Simulation summary

rev-vdW-DF2 run on Ir substituted for a single top-layer atom at the (111) face of ferromagnetic Ni finished: vertical position of Ir above the clean surface's outermost atoms = 0.04 Å, Ir off-centering distance = 0.04 Å, minimum Ir–Ni interatomic distance = 2.49 Å, Ir Bader charge = -0.41 e, change in the slab's magnetic moment = 0.0 μB, Δr_max (host atoms) = 0.04 Å